First-principles data

crystal & space group & system & functional & result & experiment \\
\hline
Cu5Sn4 & P21/c & - & DFT-r2SCAN & bulk modulus 95 GPa & - \\
ordered In$_{0.5}$Al$_{0.5}$P & P4$_{1}$2$_{1}$2, no. 92 & - & r2SCAN+rVV10 & volume per atom 23.9 Å³/atom & - \\
lambda-ditantalum pentoxide & - & - & DFT-r2SCAN & ρ$_{calc}$ 8.50 g/cm^3; energy above the convex hull of competing phases 21 meV atom⁻¹; crystal binding energy relative to isolated atoms 7.33 eV/atom & Ta2O5 (phase not stated): cohesive energy 7.16 eV per atom (atomization enthalpy at 298 K, from measured heats, thermochemical cycle); Ta2O5 (α, tetragonal): density 8.53 g/cm³ (X-ray) \\
K$_{3}$YH$_{6}$ & P2$_{1}$/c, no. 14 & - & an estimate of Ce³⁺'s light (r2SCAN+U ΔSCF and a learned potential's force constants) & Ce(III) luminescence Stokes shift (est.) 0.27 eV; estimated spectral width of each of the two luminescence bands of trivalent cerium at room temperature 316 meV & - \\
IrAlSi & F$\bar{4}$3m, no. 216 & - & DFT-r2SCAN & volume per atom 15.8 Å³/atom & - \\
yttrium monoiodide & P$\bar{6}$m2, no. 187 & - & DFT-r2SCAN & elastic shear modulus 34 GPa; E 83 GPa & - \\
Rh$_{3}$RuO$_{6}$(10$\bar{1}$4) surface & R3, no. 146 & - & DFT-r2SCAN & E$_{surf}$ 1.57 J m-2 & - \\
Na$_{2}$TlInS$_{4}$ & P2/m, no. 10 & - & DFT-HSE06 & theoretical electronic band gap 1.52 eV & - \\
Cu$_{4}$GeO$_{6}$ & C2, no. 5 & - & r2SCAN+U+rVV10 & elastic shear modulus 20 GPa; E 52 GPa & - \\
Re$_2$SnNi$_2$TeO$_{14}$ & P3, #143 & (0001) surface plane & HSE06, as a correction to r2SCAN+U+rVV10 & HSE06-calculated ionization energy (IE) 9.96 eV; depth of the HSE06 conduction band edge below the vacuum level at the most stable surface 5.59 eV & - \\
CmHf$_{16}$V(CN$_{2}$)$_{9}$N$_{18}$ & P3, no. 143 & - & DFT-r2SCAN & max. atomic moment 6.41 Bohr magnetons; saturation magnetic polarisation J$_{s}$ 0.00 T; energy gain of the FM state over the most stable alternative spin configuration -1 meV per magnetic atom & - \\
Cu2HgZn5Al2Te10 & C2 & (101) surface & r2SCAN+rVV10 & E$_{surf}$ 0.46 J m-2 & - \\